4H-SiC(0001) surface with each topmost Si atom terminated by one OH group, band of the Si-O stretch of OH bonded to Si (the lower in wavenumber of 2 such; 3 modes per cell) at the reacting site after the step O-H* + Hf(NMe2)4 → O-Hf(NMe2)3* + HNMe2, cell area 1.0 nm² by r²SCAN+rVV10 (remark: an idealized termination; the product may have lower forms) → mean length of the bonds involved in the stretch 1.652 Å, bond-parallel Cartesian force constant k_∥ between the two bonded atoms 23.4 eV/Å²
Al (space group Fm-3m), O-S pair (interstitial O and S off-centre on a vacant Al site), pair at 2.79 Å in a cell of 108 lattice sites, no bridging host atoms, 3 Al in the first shell of O, 3 in that of S by RPBE on rescaled r²SCAN geometries (remark: not checked against measurements; may include binding to the vacancy beside S) → E_b (positive if bound) 0.126 eV
gas-phase oxidative addition of Cl2 to Ni(CO)3 to form NiCl2(CO)3 by ωB97M-V//ωB97X-D3(BJ) (remark: this method missed its lab check on transition metals' reaction enthalpies) → heat of reaction ΔH at 298 K -195.6 kJ mol⁻¹, ΔG_rxn (100 °C, 1 bar) -157.6 kJ mol⁻¹, ΔG_rxn (200 °C, 1 bar) -146.5 kJ mol⁻¹, ΔG_rxn (300 °C, 1 bar) -135.5 kJ mol⁻¹, ΔG_rxn (400 °C, 1 bar) -124.5 kJ mol⁻¹
bare GaP(110), etch step *GaCl2 + Cl2(g) → *GaCl2-Cl + Cl (on 1 P), where Cl is shared with Ga (Cl2 splitting its Cl-Cl bond; once the site has reacted with 2 Cl2), 1.25 nm² cell by rev-vdW-DF2//r²SCAN+rVV10 (remark: not checked against measurements; a barrierless path may exist; a higher saddle may lie on the way; a lower path may exist; the molecule first splits at other atoms; the saddle covers only a later part of the step) → forward barrier from the starting geometry of the path 0.29 eV, E_TS (relative to separated reactants) -2.94 eV
Cl interstitial in amorphous Ga-Zn-O (Ga:Zn = 5:1), averaged over sites by HSE06 (relaxed in HSE06) + transition-state theory with r²SCAN prefactors (remark: a learned potential made the glass; not checked against measurements; a lower hop is often missed; one hop doesn't show how mobile it is) → decimal logarithm of the per-second rate for Cl hopping to another site over the lowest barrier, charge -1, at 100 °C -3.3, decimal logarithm of the per-second rate for Cl hopping to another site over the lowest barrier, charge -1, at 250 °C 1.5, decimal logarithm of the per-second rate for Cl hopping to another site over the lowest barrier, charge -1, at 400 °C 4.1
reaction SiCH3* → CH3* + Si* on Si-terminated HfSi(210) (axes b < c < a) by optB88-vdW//rev-vdW-DF2 (remark: the same calculation in rev-vdW-DF2 missed its lab check) → activation energy from the adsorbed reactant 0.68 eV
silicon (space group Fd-3m) substitutionally doped with nitrogen to 2.3×10²⁰ atoms/cm³ (0.463 atomic percent), periodically repeated neutral impurity with 3m point symmetry, at the pure host's r2SCAN lattice constants, SOC not included by r²SCAN (remark: not checked against measurements; another form is close in energy, and other methods may prefer it) → doping-induced shift ΔE of the lowest sublevel of the split CB edge for minority-spin electrons -0.068 eV, spectral weight of the lowest level of the split conduction band edge (minority spin) 35 %, energy shift on doping of the second-lowest component of the split conduction band minimum in the minority-spin channel 0.012 eV, spectral weight of the second-lowest CBM-derived level (minority spin) 48 %, doping-induced shift of the third-lowest level into which the conduction band edge splits, minority spin 0.185 eV, minority-spin spectral weight of the third-lowest level of the split bottom of the conduction band 15 %
the reaction AlI3* → AlI2* + I* on Al-terminated Al3Ti(110) precovered with 17.1 Al per nm², 1.4 nm² cell by rev-vdW-DF2 → length of the breaking Al-I bond in the transition state 3.17 Å, imaginary frequency of the transition state (magnitude, rigid slab) 18 cm⁻¹, total net Bader charge of the adsorbed species in the TS geometry -1.09 e, ZPE correction to the forward barrier -0.02 eV